formula & case & theory & shortest bond from adsorbate Rh to surface Rh [Å] & longest intra-adsorbate Rh-C bond length [Å] & max. C-C bond length (adsorbate) [Å] \\
\hline
Rh(cod) adsorbed on Rh(111) & cod: 1,5-cyclooctadiene & rev-vdW-DF2 & 2.56 & 2.18 & 1.54 \\